According to PBE+D3(BJ), SnPt<sub>2</sub>S<sub>6</sub> (P-31m) (-2% isotropic strain within the (0001) plane) (remark: doubtful) has a mean electron mass of 0.66 m_e.
According to r²SCAN+rVV10, KBiPb<sub>2</sub>O<sub>6</sub> (I-42m) has a mean electron mass of 2.27 m_e.
According to DFT-PBEsol, YGa<sub>2</sub>AlO<sub>6</sub> (R3) has a mean electron mass of 0.34 m_e.
At the LDA+U level, ordered Hf<sub>0.25</sub>Zr<sub>0.75</sub>O<sub>2</sub> (C222) shows a mean electron mass of 0.61 m_e.